Computed values

When an O atom (bonded to 3 In and 1 Zn; 3.43 Å from the defect) at interstitial H (charge -1; as H on metal; nearest metals Zn at 1.7 Å, In at 1.8 Å, Zn at 2.8 Å, In at 2.8 Å and Ga at 2.9 Å) in glassy InGaZnO4 is calculated with LAK on r²SCAN geometries (remark: such values missed their lab check; a learned potential made the glass; usually not the lowest form at this charge; the sign means little, as η is near 1), the ¹⁷O NMR quadrupolar coupling parameter C_Q is 2.26 MHz.